When a Ru atom (in C10H9Ru; bonded to 10 C, and to Pt of the surface) of the adsorbed product of the step RuCp2 → C10H9Ru* + H* (RuCp2 dissociates at a C-H bond of a ring) on Pt(111), with a quarter layer of O in fcc hollows (2×2) (coverage 0.94 per nm²) is calculated with RPBE ΔSCF on r²SCAN+rVV10 geometries (remark: its lab check passed, but had no case like this; the program warned about the relaxation's electronic state; its calibration, in a metal, may not carry over; the product may have lower forms; less sure for a transition metal in a compound), the E_B(Ru 3d5/2) (E_F = 0, calibrated to one experimental line) is 280.50 eV. When one Cr atom on free-standing monolayer graphene with a single C vacancy at 2% biaxial stretching is calculated with HSE06+rVV10 on r²SCAN+rVV10 geometries (remark: the same calculation in r2SCAN+rVV10 missed its lab check), the energy at the most stable site relative to an adatom on the pristine sheet is -5.92 eV and the transition-state energy for passing through the sheet, relative to an adatom on the pristine sheet is -3.33 eV. We ran r2SCAN meta-GGA on an isolated [110] nanowire with a diameter of 0.65 nm, made of Ta2Si (I4/mcm) (periodic Ta12Si6 cell of 18 atoms, current parallel to the wire, at 300 K) (remark: not checked against measurements; magnetic here, unlike the bulk, perhaps spuriously) and found that its ballistic conductance for a Fermi level shift of -0.2 eV is 0.996 G₀, its ballistic conductance for a Fermi level shift of -0.1 eV is 0.893 G₀, its ballistic conductance for a Fermi level shift of +0.1 eV is 1.12 G₀ and its ballistic conductance for a Fermi level shift of +0.2 eV is 2.76 G₀. When Al(N(CH3)2)2* → Al(N(CH3)2)* + N(CH3)2* at the Al-terminated Ni2Al3 (10-11) surface is calculated with harmonic transition-state theory on RPBE//rev-vdW-DF2, the decadic logarithm of the forward rate coefficient in s⁻¹ at 200 °C is 6.7, the decadic logarithm of the forward rate coefficient in s⁻¹ at 300 °C is 8.0, the decadic logarithm of the forward rate coefficient in s⁻¹ at 400 °C is 8.8 and the log10 of the reverse rate coefficient in s⁻¹ per surface site at 300 °C, for unit coverages of the reacting species is 5.3. When the reaction MoCp(CO)2(NO)* + O* → Mo(CO)2(NO)* + cyclo[CH(O)CHCHCHCH]* on Mo(111) is calculated with harmonic transition-state theory on optB88-vdW//rev-vdW-DF2 (remark: the same calculation in rev-vdW-DF2 missed its lab check on barriers; the path's real top is probably higher; only an estimate, as no saddle converged), the log10 of the reverse rate coefficient in s⁻¹ per surface site at 300 °C, for unit coverages of the reacting species is 3.0. We ran BEEF-vdW on rev-vdW-DF2 geometries on an ordered monolayer of the phosphonic acid C6H7O3P (R-PO(OH)2 → RPO3H* + ½ H2, R = phenyl) on clean Al(111) (remark: this kind of calculation missed its lab check) and found that its energetically most favorable coverage on a per-molecule basis (out of 3.63, 4.15 and 4.84) is 3.63 molecules/nm². When an O atom (bonded to 1 In and 2 Ga; to 3 In and 1 Ga without the defect; 2.57 Å from the defect) at interstitial H (charge -1; as H on metal; nearest metals In at 1.8 Å, Ga at 1.9 Å, In at 2.5 Å, Zn at 2.6 Å and In at 3.2 Å) in a-InGaZnO (In:Ga:Zn = 2:3:1) is calculated with HSE06 on r²SCAN geometries (remark: such values missed their lab check; a learned potential made the glass; usually not the lowest form at this charge), the ¹⁷O NMR quadrupolar coupling parameter C_Q is -4.09 MHz. We ran RPBE//r²SCAN+rVV10 on the etch step (*Ge)SiHF2 + HF(g) + H2O(g) → *GeH + H2O(g) + SiHF3(g) (HF breaking the last Si-Ge back bond, with H2O as the proton's relay) on Ge(111) surface with each topmost Ge atom bonded to one H atom (1.25 nm² surface cell) (remark: not checked against measurements) and found that its E(slab with both reactants co-adsorbed) − E(slab) − ΣE(isolated molecules) is -0.12 eV. We ran r2SCAN meta-GGA on an O atom (bonded to 3 Ga; 2.57 Å from the defect) at an O vacancy holding two H (charge 0; as two H on metals; the missing O was bonded to 3 Ga; nearest metals Ga at 2.0 Å, Ga at 2.1 Å, Ga at 2.5 Å, Ga at 3.4 Å and In at 3.5 Å) in amorphous indium gallium oxide with an atomic In:Ga ratio of 1:5 (remark: not checked against measurements; a learned potential made the glass; with the core hole its sign may differ) and found that its ΔE_B(O 1s, initial state) with respect to the pristine-film O average is 0.39 eV and its initial-state O 1s core-level binding energy shift relative to the same atom in the defect-free structure is -0.39 eV. When a complex of a Li-for-Ga substitution and a Sc-for-Ga substitution in GaN (charge 0, spin 1, about Cs symmetry, nucleus: Li with 4 N at 1.93 to 2.22 Å, part of the defect, 2.22 Å from the atom with the most spin) is calculated with PBEsol on HSE06 geometries, the a_iso(⁷Li) is -5.46 MHz, the ⁷Li dipolar hyperfine coupling T (A∥ = a_iso + 2T) is -0.79 MHz, the nuclear quadrupole coupling constant of lithium-7 is 0.24 MHz and the local spin population from Voronoi analysis is 0.040 electrons. We ran rev-vdW-DF2 on the band of the Si-N stretch of NH2 bonded to Hf and Si (one mode per cell) at the reacting site after the step N-Hf(NH2)(NEtMe)2* + NH3 → N-Hf(NH2)2(NEtMe)* + HNEtMe (earlier: Hf(NEtMe)4 binds at N-H and loses NEtMe as HNEtMe, then NH3 replaces the grafted group's NEtMe with NH2, releasing HNEtMe) on β-Si3N4(0001) with 6.0 NH2 and 6.0 NH per nm² (1.5 nm² cell) (remark: such values missed their lab check in r2SCAN+rVV10; the product may have lower forms) and found that its vibrational frequency in the harmonic approximation is 769 cm^-1. We ran r²SCAN on r²SCAN+rVV10 geometries on a surface Si atom (bonded to 3 Si, and to O of the adsorbate; 1.5 Å below the adsorbate-free surface's top heavy atom) beside reacted Si(OEt)4 (split into C6H15FO3Si (with F from the slab, with no bond to the surface) and C2H5O (on Si)) on Si(100)-(2×1), with one F on each dimer atom (coverage 0.85 per nm²) (remark: other products may be lower) and found that its net Bader charge of the silicon atom in the ground state is 1.04 e and its atoms-in-molecules (AIM) charge on Si with the core vacancy present and its charge counted is -0.15 e. We ran transition-state theory with Eckart tunneling on r²SCAN-D4//ωB97X-D3(BJ) on the gas-phase oxidative addition of CH3OH to CoCl2 to form CoH(CH3O)Cl2 (remark: the same calculation in ωB97M-V missed its lab check on rates; needs a change of spin, so may be far slower; may be far slower at low pressure; a path in another spin may be far faster) and found that its log_10(k/cm³ molecule⁻¹ s⁻¹) for the S = 1/2 pathway at 100 °C and p → ∞ is -35.2, its log_10(k/cm³ molecule⁻¹ s⁻¹) for the S = 1/2 pathway at 200 °C and p → ∞ is -30.6, its log_10(k/cm³ molecule⁻¹ s⁻¹) for the S = 1/2 pathway at 300 °C and p → ∞ is -27.5 and its log_10(k/cm³ molecule⁻¹ s⁻¹) for the S = 1/2 pathway at 400 °C and p → ∞ is -25.3. We ran optB86b-vdW on r²SCAN geometries on an Au-for-Mo substitution in Mo3Al (Pm-3n) (rich limits from the elemental reference phases or the onset of spontaneous vacancy formation, neglecting secondary compound phases) (remark: not checked against measurements) and found that its solution energy of Au under Mo-rich conditions, relative to bulk Au is 1.73 eV and its solution energy of Au under Al-rich conditions, relative to bulk Au is 1.43 eV. We ran transition-state theory on rev-vdW-DF2//r²SCAN+rVV10 on the ligand transfer F* + AlCl(CH3)2 → CH3* + AlFCl(CH3), which hands CH3 to a top Mg atom (originally bonded to 5 F) on MgF2 (110) (1.58 nm² surface cell) (remark: r2SCAN+rVV10 missed its lab check on barriers; a higher saddle may lie on the way; a lower path may exist; the barrier may be largely the molecule's release from another site; the products lie above the transition state; the saddle may be that of another motion) and found that its log10 of the rate in s⁻¹ at which a free site reacts over the barrier with the gas at 1 Torr, 350 °C is -0.9, its log10 of the surface reaction rate constant in s⁻¹ at 150 °C, from the adsorbed state is -6.6, its log10 of the surface reaction rate constant in s⁻¹ at 250 °C, from the adsorbed state is -2.9 and its log10 of the surface reaction rate constant in s⁻¹ at 350 °C, from the adsorbed state is -0.5. We ran HSE06-D3(BJ)//r²SCAN+rVV10 with a CCSD(T) cluster correction on the etch step (*O)3Si(OH) + HCl(g) → (*O)3SiCl + H2O(g) (HCl replacing OH) on amorphous SiO2 with 2.1 OSiMe3 and 2.1 OH per nm² (at the Si that starts bonded to O at 1.60, O at 1.61, O at 1.62 and O at 1.65 Å, whose 1.62 Å bond breaks, 1.45 nm² cell) (remark: r2SCAN+rVV10 missed its lab check on barriers; one patch of a glass that a learned potential made; one site of one small amorphous model) and found that its barrier height ΔE‡ above the adsorbed pre-reaction complex is 1.37 eV, its transition-state energy relative to the separated reactants is 1.15 eV, its reverse activation barrier with respect to the adsorbed final state is 0.59 eV and its overall energy barrier (largest increase from any state to a subsequent one, including desorption) is 1.37 eV. We ran r²SCAN+rVV10 on In at the coincidence interface of Cu(111) with two sheets of graphene (one solute atom per 0.66 nm², matched at 12:13 surface cells, rotated by 16.1°, graphene strained by -1.5% and -1.5%) (remark: not checked against measurements; an idealized interface, with no sites tried inside the graphene) and found that its E_seg,FS (solute, bulk Cu substitutional site to Cu fracture surface, negative if bound) is -1.26 eV. When a Ga atom (bonded to 4 O; 3.34 Å from the defect) at interstitial H (charge -1; as H on metal; nearest metals Ga at 1.6 Å, In at 2.8 Å, In at 3.1 Å, In at 3.3 Å and Ga at 3.3 Å) in a-InGaZnO (In:Ga:Zn = 4:1:1) is calculated with r2SCAN meta-GGA (remark: such values missed their lab check; a learned potential made the glass; usually not the lowest form at this charge), the ⁷¹Ga quadrupole coupling C_Q (eQV_zz/h) is -25.8 MHz and the asymmetry parameter of the nuclear quadrupole interaction is 0.66. When a complex of a F-for-O substitution and a P-for-Si substitution in HfSiO4 (I4_1/amd) (charge -4, C1 symmetry, local vibrational mode: the 2nd highest of 3, mostly of atoms other than the defect's P and F, in a phonon gap) is calculated with PBEsol at r²SCAN's lattice (remark: its lab check passed, but had no case like this; may lie within the host's longitudinal optical band), the vibrational frequency in the harmonic approximation is 691 cm^-1. When S on the Zn site in cubic ZnS (energetically preferred configuration in each charge state) is calculated with HSE06 hybrid DFT (remark: not checked against measurements), the lowest eigenvalue of the elastic dipole tensor in charge state +1, with the Fermi level at the VBM (positive for lattice expansion) is 2.3 eV, the middle of the three eigenvalues of the elastic dipole P, charge state q = +1, Fermi level pinned at the VBM, P > 0 for expansion is 9.7 eV and the highest principal component of the elastic dipole tensor, P_max (charge state +1, Fermi level at the valence band maximum, positive for expansion of the host) is 10.9 eV. We ran PBEsol + Landauer transport on tin at a coherent Σ3 (111)[1-10] twin boundary in face-centered cubic iridium (Ir-site substitution, solute areal density 3.12 nm⁻²) (remark: the same calculation in r2SCAN missed its lab check on pure metals' clean boundaries; may not be converged) and found that its ΔRA relative to the clean boundary is 0.252 fΩ m², its ASR (area-specific resistance) is 0.349 fΩ m², its mean reflection coefficient for electrons is 40.0 % and its ballistic Landauer conductance per unit area is 1.147 ×10¹⁵ S/m². We ran RPBE ΔSCF on r²SCAN+rVV10 geometries on an N atom (bonded to 2 C and Zr, and to Ta of the surface; N-C 1.47 to 1.48 Å, N-Zr 2.18 Å, N-surface Ta 2.34 Å) of intact adsorbed Zr(NEtMe)4 on clean cubic TaN(100) in a distorted geometry (at a coverage of 0.65/nm²) (remark: not checked against measurements; the thin slab distorts; the surface is metastable, as it has a lower form; the slab is probably too thin, so it may be 0.4 eV off; the hole is probably overscreened in this small cell) and found that its core-level N 1s binding-energy shift (relative to N bonded to 2 C and Zr in gaseous Zr(NEtMe)4, after adding the adsorbate-free surface's work function) is 0.08 eV. We ran HSE06 on r²SCAN geometries on an In atom (bonded to 6 O at 2.08 to 2.39 Å) in amorphous indium gallium oxide with an atomic In:Ga ratio of 1:2 (quenched sample no. 3, free of defects) (remark: such values missed their lab check, which had only other elements; a learned potential made the glass) and found that its ¹¹⁵In nuclear quadrupole coupling constant (C_Q) is -128 MHz. We ran HSE06 hybrid DFT on a complex of an In-for-Hf substitution and a Mg-for-Hf substitution in baddeleyite-type HfO2 (energetically preferred configuration in each charge state) (remark: not checked against measurements) and found that its lowest eigenvalue of the elastic dipole tensor in charge state -1, with the Fermi level at the VBM (positive for lattice expansion) is -4.0 eV, its middle of the three eigenvalues of the elastic dipole P, charge state q = -1, Fermi level pinned at the VBM, P > 0 for expansion is 1.4 eV and its highest principal component of the elastic dipole tensor, P_max (charge state -1, Fermi level at the valence band maximum, positive for expansion of the host) is 10.2 eV. We ran PBEsol ΔSCF on r²SCAN+rVV10 geometries on an N atom (bonded to 2 C and In; accepting an H bond from O; one of 3 alike) of intact adsorbed In(NMe2)3 on surface-hydroxylated (0001) α-Al2O3 (areal density of bridging OH = 15.3 nm⁻²) (at a coverage of 0.73/nm²) (remark: not checked against measurements) and found that its core-level N 1s binding-energy shift (relative to N bonded to 2 C and In in gaseous In(NMe2)3) is -0.93 eV. We ran DFT (PBEsol) on polar orthorhombic HfO2 doped with 6.25% La (cation-site basis) with both compensating (1.56%) and uncompensated (3.12%) vacancies on the O sites (zero stress, single Hf30La2O61 SQS cell, homogeneous polarization switching with polar and spacer layers interchanged) (remark: not checked against measurements; an electronic state is unsure) and found that its relative energy of the reversed state (initial state = 0, dopants not redistributed) is 26.3 meV per formula unit and its half of the polarisation reversal 2P_s along the c-axis is 52.0 μC/cm2. When an In atom (bonded to 5 O; 2.96 Å from the defect) at an O vacancy with one H 2.0 Å away (charge -1; as H on metal; the missing O was bonded to 3 In and 1 Zn; the metals nearest to the vacant site are Zn at 1.5 Å, In at 2.0 Å, In at 2.3 Å, In at 2.8 Å and In at 3.0 Å) in amorphous indium zinc oxide with an atomic In:Zn ratio of 1:1 is calculated with HSE06 on r²SCAN geometries (remark: such values missed their lab check, which had only other elements; a learned potential made the glass; it may ionize in a larger cell; metals trap two of the electrons, and in HSE06 such forms are almost never as stable as charge +1), the ¹¹⁵In nuclear quadrupole coupling constant (C_Q) is -87 MHz. We ran PW6B95-D3(BJ)//ωB97X-D3(BJ) on the reaction of SiH2FI with HF to form SiH2F2 and HI in the gas phase and found that its ΔH of reaction at 298 K is -68.8 kJ/mol. We ran r²SCAN+rVV10//rev-vdW-DF2 on the reaction Ru(cod)(CO)3* + O* → Ru(CO)3* + cyclo[CH(O)CH2CH2CHCHCH2CH2CH]* on Ru(0001) precovered with 7.5 O per nm² (1.59 nm² cell, cod: 1,5-cyclooctadiene) (remark: the same calculation in rev-vdW-DF2 missed its lab check on clean surfaces' barriers; the barrier may be far too high, as the path may not begin at the reactant's lowest pose; the path's real top is probably higher; only an estimate, as no saddle converged; the clean surface's cell may differ in width; the clean surface's value is doubtful) and found that its difference in gas-referenced transition-state energy between the covered and clean surfaces (covered − clean) is 2.02 eV. When a complex of an Al-for-Zr substitution and a La-for-Zr substitution in m-ZrO2 (charge -1, spin 1/2, about C1 symmetry, nucleus: O with 1 Al at 1.88 Å, 1 O at 2.12 Å, 1 Zr at 2.15 Å and 1 La at 2.50 Å, with the most spin) is calculated with PBEsol on HSE06 geometries (remark: this charge is never the stable one), the isotropic ¹⁷O HFCC is -45.8 MHz, the axial component of the ¹⁷O hyperfine tensor, (A∥ − A_iso)/2 is -69.9 MHz, the ¹⁷O quadrupolar coupling constant C_Q is -6.47 MHz and the local spin population from Voronoi analysis is 0.450 electrons. When initially bare NiSi(010), in the setting Pnma, whose b is the shortest axis, after adsorbing 21.3 F per nm² (1.13 nm² cell) is calculated with r²SCAN+rVV10 (remark: a rebuilt layer, which a real surface needn't reach; the starting surface has a lower form), the mean QTAIM (Bader) atomic charge of added F bonded to 1 Si is -0.86 e and the d_F-Si (avg.), added F bound to 1 Si is 1.583 Å. We ran PBE0-D3(BJ)/SMD//B3LYP-D4 on Si-O bond cleavage in Si(CH2CH2CF3)(OH)2-OSiH3 by HF2⁻ in water (cluster model of a low-k film or silane monolayer) (associative attack at 1 molar etchant, with 3 more water molecules included explicitly) (remark: this method missed its lab check) and found that its Gibbs free energy of the reactant complex relative to the separated reactants at 25 °C is 16.7 kJ/mol, its ΔG of TS1 for Si-F bond formation at 25 °C with respect to the separate reactants is 62.5 kJ/mol, its ΔG_IM relative to the sum of the isolated reactants (adduct intermediate, T = 25 °C) is 52.4 kJ/mol, its ΔG_TS2 (Si-O breaking + H transfer, T = 25 °C, relative to the free reactants) is 55.8 kJ/mol and its Gibbs free energy of the product complex relative to the separated reactants at 25 °C is 11.6 kJ/mol.